With ωB97X-D3(BJ), we obtain for the reactant complex of the gas-phase abstraction Sc(Me-amd)Cp2 + OH → Sc(CH3NC(CH3)NCH2)Cp2 + H2O (doublet; Me-amd: N,N'-dimethylacetamidinate) a d(C–H) for the bond broken by the reaction of 1.10 Å, a Mayer bond order of the C–H bond broken in the reaction of 0.96, a r_O–H (bond formed during the reaction) of 3.99 Å and a Mayer bond order of the new O–H bond made by the reaction of 0.00.

With ωB97X-D3(BJ), we obtain for the gas-phase oxidative addition CuCp + CH4 → CuH(CH3)Cp (remark: a species has a lower, rearranged form; a species is a high-lying triplet, not what would really form) a product C-H distance for the bond that was broken of 2.82 Å, a Mayer bond order of the broken C-H bond in the product of 0.02, a new Cu–C bond length in the product of 1.99 Å, a Mayer bond order of the new Cu-C bond in the product of 0.82, a new Cu–H bond length in the product of 1.57 Å and a Mayer bond order of the new Cu-H bond in the product of 0.79.

With ωB97X-D3(BJ), we obtain for the gas-phase abstraction Al(CH3CH(CH3)O)(CH3)2 + CF3 -> Al(CH3C(CH3)O)(CH3)2 + CHF3 a R_C–H (reacting bond in reactant 1) of 1.11 Å, a BO_Mayer(C–H) of the reacting bond in reactant 1 of 0.92, a Hirshfeld stockholder charge of the first reactant's aluminum atom of 0.61 e and a partial charge on the reacting carbon atom of the first reactant (Hirshfeld) of 0.03 e.

With ωB97X-D3(BJ), we obtain for the gas-phase abstraction Sn(CH3)4 + Br → Sn(CH2)(CH3)3 + HBr a R_C–H (reacting bond in reactant 1) of 1.10 Å, a BO_Mayer(C–H) of the reacting bond in reactant 1 of 0.95, a Hirshfeld stockholder charge of the first reactant's tin atom of 0.52 e and a partial charge on the reacting carbon atom of the first reactant (Hirshfeld) of -0.26 e.

Calculations on the gas-phase abstraction by OH from Rh(EtCp)(CO)2 giving Rh(cyclo[C(CHCH3)CHCHCHCH])(CO)2 and H2O with ωB97X-D3(BJ) yield a R_C–H (reacting bond in reactant 1) of 1.10 Å, a BO_Mayer(C–H) of the reacting bond in reactant 1 of 0.94, a Hirshfeld stockholder charge of the first reactant's rhodium atom of 0.21 e and a partial charge on the reacting carbon atom of the first reactant (Hirshfeld) of -0.07 e.

Calculations on the transition state for the abstraction channel leading to Nb(CH2)(CH3)2Cl2 + NH3 in the gas-phase reaction of Nb(CH3)3Cl2 with NH2 (doublet reaction channel) with ωB97X-D3(BJ) yield a d(C–H) of the breaking bond of 1.29 Å, a breaking-bond C-H MBO of 0.55, a forming N–H bond length of 1.31 Å and a Mayer bond order of the forming N-H bond of 0.50.

With ωB97X-D3(BJ), we obtain for the gas-phase abstraction Ru(CH3)Cp(CO)2 + NH2 → Ru(CH2)Cp(CO)2 + NH3 a R_C–H (reacting bond in reactant 1) of 1.10 Å, a BO_Mayer(C–H) of the reacting bond in reactant 1 of 0.96, a Hirshfeld stockholder charge of the first reactant's ruthenium atom of 0.33 e and a partial charge on the reacting carbon atom of the first reactant (Hirshfeld) of -0.25 e.

Calculations on the reactant complex of the gas-phase oxidative addition Mo(CH2CHCH2)Cp(CO) + CH4 → MoH(CH2CHCH2)(CH3)Cp(CO) (singlet) with ωB97X-D3(BJ) yield a d(C–H) for the bond broken by the reaction of 1.12 Å, a Mayer bond order of the C–H bond broken in the reaction of 0.88, a r_Mo–C (bond formed during the reaction) of 2.78 Å, a Mayer bond order of the new Mo–C bond made by the reaction of 0.21, a r_Mo–H (bond formed during the reaction) of 2.03 Å and a Mayer bond order of the new Mo–H bond made by the reaction of 0.12.